According to r2SCAN, scheelite-type YAsO4 has a me* of 0.55 m₀.
According to r2SCAN, simple cubic Bi has a magnetic moment of 0.00 Bohr magnetons per atom.
At the r²SCAN+rVV10 level, TlScTe2 (R-3m) shows a lowest optical phonon frequency at Γ of 46 1/cm and a frequency of the highest optical mode at the Γ point (LO–TO splitting included) of 252 1/cm.
At the r2SCAN level, Na3Li2Hg3 (P63/mcm) shows a flat-surface absorptance averaged over the solar spectrum of 19 %, a LSPR quality factor −ε′/ε″ (λ = 633 nm) of 1.79, a reflectance (633 nm) of 79 %, a light transmittance τv of a layer of thickness 10 nm under daylight illumination of 44 %, a difference in %R between polarizations (λ = 633 nm) of 13 points and a median-to-maximum ratio of the plasma frequencies along the three principal axes of 0.73.